Calculated properties

Q: What does PET-OMAD-S+D3(BJ) (machine-learned potential) give for Zn₄CdS₄Te (space group R3m, no. 160)?
A: The enthalpy of formation is -0.67 eV atom⁻¹.

Q: What does GGA-PBEsol give for Sn2Ge2Hf3SiO16 (space group Pmm2)?
A: The enthalpy of formation is -2.43 eV atom⁻¹.